With GGA-PBEsol, we obtain for Sc6SiGe2Se3 (space group #12) a B0 of 82 GPa.

With GGA-PBEsol, we obtain for V2Al (space group I4/mmm) a B0 of 159 GPa.

With MACE-MPA-0 (machine-learned potential), we obtain for intermetallic TiRhAl (space group #194) a B0 of 158 GPa.

With PET-OMat-S (machine-learned potential), we obtain for ScTaAl4 (space group F-43m) a B0 of 116 GPa.

Calculations on CaMoB4 (space group P6/mmm) with SevenNet-0 (machine-learned potential) yield a B0 of 154 GPa.

Calculations on Ca2ScTaO6 (calcium scandium tantalum oxide) (space group #148) with SevenNet-0 (machine-learned potential) yield a B0 of 147 GPa.

Calculations on NaSr2TlCl6 (sodium strontium thallium chloride) (space group #146) with PET-OMAD-S (machine-learned potential) yield a B0 of 23 GPa.

Calculations on Cd4Hg2SeTe5 (space group #156) with GGA-PBEsol yield a B0 of 42 GPa.